Calculated properties

Sr6PtZn2 (P21/c); r²SCAN; nearest neighbours (Sr–Pt): 2.95 Å; nearest neighbours (Sr–Zn): 3.29 Å
Ni₆MnHf (P6₃/mmc); r²SCAN; nearest neighbours (Ni–Ni): 2.41 Å; nearest neighbours (Mn–Ni): 2.56 Å; nearest neighbours (Hf–Ni): 2.57 Å
TaMnRuSi (F-43m); r²SCAN; nearest neighbours (Mn–Si): 2.58 Å; nearest neighbours (Ta–Mn): 2.58 Å; nearest neighbours (Ta–Ru): 2.58 Å
ordered Sr₀.₅Ca₀.₅SO₄ (P3̄m1); r²SCAN; nearest neighbours (S–O): 1.47 Å; nearest neighbours (Ca–O): 2.31 Å; nearest neighbours (Sr–O): 2.65 Å
ordered Hg₀.₅Cd₀.₅Te (Pnma); r²SCAN+rVV10; nearest neighbours (Cd–Te): 2.76 Å; nearest neighbours (Hg–Te): 2.76 Å
Sc4AuZn3 (P4/mmm); r²SCAN; nearest neighbours (Sc–Zn): 2.88 Å; nearest neighbours (Sc–Au): 2.90 Å
IrY₂Li (Fm3̄m); r²SCAN; nearest neighbours (Li–Y): 3.01 Å; nearest neighbours (Y–Ir): 3.01 Å
CsCm2Ti2NbO10 (Cm); r²SCAN; nearest neighbours (Ti–O): 1.68 Å; nearest neighbours (Nb–O): 1.76 Å; nearest neighbours (Cm–O): 2.36 Å; nearest neighbours (Cs–O): 3.11 Å
Cd₃Y (Fm3̄m); r²SCAN; nearest neighbours (Cd–Cd): 3.09 Å; nearest neighbours (Y–Cd): 3.09 Å
TaAmEu₂O₆ (P2₁/c); r²SCAN; nearest neighbours (Ta–O): 2.00 Å; nearest neighbours (Am–O): 2.35 Å; nearest neighbours (Eu–O): 2.42 Å
Nb₁₀Ge₆P (P3̄1m); r²SCAN; nearest neighbours (Nb–P): 2.44 Å; nearest neighbours (Nb–Nb): 2.67 Å; nearest neighbours (Nb–Ge): 2.70 Å
CaCuAu3 (I4mm); r²SCAN; nearest neighbours (Cu–Au): 2.44 Å; nearest neighbours (Ca–Cu): 3.12 Å